{"compound": "NaTlZnS₂", "space_group": "C2/m, monoclinic", "system": "in the NaTlCdS₂ lattice", "method": "HSE", "calculated band gap [eV]": 2.1}
{"compound": "B₃AlSb₃As", "space_group": "Amm2, orthorhombic", "system": "at 1.5 gigapascals", "method": "r²SCAN", "lowest ω_opt(Γ) (< 0 if imaginary) [cm⁻¹]": 79.23}
{"compound": "Sc₃ZnIn₃Si₂", "space_group": "P-62m, hexagonal", "method": "GGA-PBEsol", "V/N [A^3/atom]": 19}
{"compound": "P2Se", "space_group": "P21/m", "method": "LDA", "lowest ω_opt(Γ) (< 0 if imaginary) [cm⁻¹]": 71.94}
{"compound": "Sc2PdAg", "space_group": "P4/mmm", "method": "r²SCAN", "V/N [A^3/atom]": 19}
{"compound": "ZrNiAgAl", "space_group": "P-3m1", "method": "r²SCAN+rVV10", "DOS within ~0.2 eV of EF [states/eV per atom]": 0.447}
{"compound": "chalcopyrite magnesium silicon phosphide", "space_group": "I-42d, tetragonal", "system": "uniaxially strained by +2% along [110]", "method": "GGA-PBEsol", "lowest ω_opt(Γ) (< 0 if imaginary) [cm⁻¹]": 116.0}
{"compound": "YRhC₂", "space_group": "Amm2, orthorhombic", "system": "+2% strain along [010], no Poisson relaxation", "method": "LDA", "remark": "doubtful", "mean magnitude of the group velocity on the Fermi surface [10⁵ m/s]": 3.495}